## B2 potassium iodide
PET-MAD-S 1.6 (machine-learned potential) results
shear modulus (Hill average): 7.97 GPa
Young's modulus (Hill average): 20.26 GPa
elastic constant C11: 37.67 GPa
elastic constant C12: 3.29 GPa
elastic constant C44: 4.49 GPa
Poisson's ratio (Hill average): 0.271
experiment: KI (Fm-3m): shear modulus 5.9 GPa (298 K, Hill average of single-crystal elastic constants, ultrasonic), Young's modulus 14 GPa, Poisson's ratio 0.3

## hexagonal O1 Te2 Y2 (space group P-6m2), under uniaxial strain of +2% in the [0001] direction, other dimensions fixed
SevenNet-0+D3(BJ) (machine-learned potential) results
energy relative to the unstrained cell: 4.566 meV/atom
uniaxial stress, positive in tension: 2.701 GPa